We ran HSE06 hybrid DFT on Si on Ga's site near the interface of amorphous Al2O3 on β-Ga2O3(-201) (2.3 Å deep, β-Ga2O3 side of interface 1) (remark: one site in one model; shallow levels aren't counted) and found that its stable charge across the gap of β-Ga2O3 is 1 e.